{"compound": "ordered Mo0.75W0.25O3", "space_group": "P1", "system": "+1.5% biaxial strain in the (001) plane", "method": "HISS+SOC", "calculated bandgap energy [eV]": 3.42}
{"compound": "ZrSn2S6", "space_group": "R-3", "method": "sX-LDA", "calculated bandgap energy [eV]": 1.02}
{"compound": "VNi3", "space_group": "I4/mmm", "system": "on the lattice of TaNi3", "method": "DFT (PBEsol)", "calculated bandgap energy [eV]": 0.00}
{"compound": "AuCu", "space_group": "Pm-3m", "method": "vdW-DF-cx", "calculated bandgap energy [eV]": 0.00}
{"compound": "B2 NiMn", "system": "+1.6% uniaxial strain along [110], other dimensions held", "method": "HSEsol", "calculated bandgap energy [eV]": 0.00, "experiment": "unstrained NiMn (L1_0, P4/mmm): band gap = 0 eV (a metal, no gap)"}
{"compound": "wurtzite CdSe", "system": "+2.25% shear strain between [1-100] and [0001]", "method": "DFT-LDA", "calculated bandgap energy [eV]": 0.31, "experiment": "unstrained CdSe (α, P63mc): band gap = 1.74 eV (298 K)"}
{"compound": "Cs2Pb2BrCl5", "space_group": "Cm", "method": "HSE06 hybrid DFT", "calculated bandgap energy [eV]": 4.03}
{"compound": "MgY2O4", "space_group": "Cmce", "method": "HLE17", "calculated bandgap energy [eV]": 4.80}
{"compound": "MgGa2O3Se", "space_group": "P1", "method": "HSE06 hybrid DFT", "calculated bandgap energy [eV]": 3.39}
{"compound": "Cs2SrS2O8", "space_group": "R-3m", "method": "RS-DDH", "calculated bandgap energy [eV]": 9.51}
{"compound": "Hf2ZrTiO8", "space_group": "Cmmm", "method": "r2SCAN meta-GGA", "calculated bandgap energy [eV]": 3.00}
{"compound": "BaIn2PbCl6", "space_group": "R3", "system": "on the lattice of SrIn2PbCl6", "method": "WC", "calculated bandgap energy [eV]": 2.87}
{"compound": "MgHg2ZnSe4", "space_group": "R3m", "system": "+1.6% uniaxial strain along [0001]", "method": "r2SCAN meta-GGA", "calculated bandgap energy [eV]": 0.41}
{"compound": "GeSnSTe", "space_group": "C2/m", "method": "HISS", "calculated bandgap energy [eV]": 0.17}
{"compound": "RbNaMg2As2", "space_group": "P4mm", "method": "HSE06 hybrid DFT", "calculated bandgap energy [eV]": 1.44}
{"compound": "hcp Fe", "space_group": "P63/mmc", "system": "+1.5% biaxial strain in the (11-20) plane", "method": "r2SCAN meta-GGA", "calculated bandgap energy [eV]": 0.00, "experiment": "unstrained Fe (Im-3m): band gap = 0 eV (a metal, no gap)"}